Simulation summary

## aurous chloride (space group I4$_{1}$/amd)
r²SCAN+rVV10 results
net magnetic moment: 0.00 μB per atom

## BaCaH$_{6}$Li$_{2}$ (space group P4/mmm)
DFT (PBEsol) results
static permittivity that screens a point charge: 28.9

## BPSe$_{4}$ (space group I$\bar{4}$), Be substitutional on B
a hydrogen-like model (on r²SCAN+rVV10's band mass) results
remark: a hydrogen-like estimate
dopant acceptor level above the valence-band top: 0.08 eV
defect's deepest level, from the nearer band edge: 0.08 eV

## BaLaY2In4 (space group P4/mmm)
DFT (PBE) results
formation energy: -0.49 eV per atom

## Rh2Te (space group Cmcm), (010) surface
RPBE results
adsorption energy of H by RPBE: 0.10 eV
adsorption energy of CO by RPBE: -0.01 eV
adsorption energy of H less that of CO by RPBE: 0.12 eV

## CuHfS$_{3}$Tl (space group Cmcm), neutral missing S atom
r²SCAN+rVV10 results
change of the net moment by a vacancy: 0.00 μB

## 4 µm of 4H-Al3GaN4, doped to 2e15 cm⁻³
Quantum ESPRESSO (PBE) results
breakdown voltage: 1550 V
peak field at breakdown: 3.96 MV/cm
log10 of the tunnelling current at breakdown: -4.69 A/cm²
field at which electrons ionise 10⁴ times per cm: 5.72 MV/cm
electrons' drift velocity at breakdown: 0.732 10⁷ cm/s

## three-coordinated O vacancy next to the Ge dopant in ZrO$_{2}$ (Δμ(O) = −3 eV)
VASP (HSE06 single points, Freysoldt) results
depth of the first electron: 2.04 eV
relaxation energy of the first electron: 1.63 eV
optical depth of the first electron: 3.67 eV
binding energy: 0.486 eV

## BePt (space group P4/mmm), (102) slab
DFT (PBE) results
surface energy: 1.73 J/m²

## CaCs$_{2}$I$_{4}$ (space group I4/mmm)
TASK results
calculated band gap: 5.21 eV

## IrP$_{2}$Ru$_{2}$ (space group P$\bar{3}$m1)
DFT (r2SCAN) results
density: 10.96 g/cm³
energy above competing phases: -17 meV/atom
cohesive energy: 5.87 eV/atom
states at Fermi level: 0.24 per eV per atom

## InAs–GaAs alloy (47% GaAs) doped with Cd to 10^18.55 cm⁻³, grown at 800 °C, anion share 0.2 and a hydrogen partial pressure of 10^−1 bar, with a post-growth anneal at 400 °C
HSE (33% exact exchange) defect energies in mass action results
log10 of the holes per cm³: 18.43
log10 of the compensating charge per cm³: 14.18
supersaturation: -0.0898 eV

## NC–Si–Si–F dimers at +1% strain
DFT (PBE) results
strain and crowding energy: 0.36 eV per dimer
ionisation energy: 7.61 eV

## S$_{2}$SrTl$_{2}$Xe (space group P3m1)
hybrid DFT (HSE06) results
calculated least direct gap: 1.98 eV

## MoSi2-type HfPd$_{2}$, (001) slab
DFT (r2SCAN) results
work function: 4.48 eV

## Si: the Si(001) surface with 2 P, 1 Si and 1 H added, structure 9af327
Our DFT code (PBEsol) results
energy from the start: 0.11 eV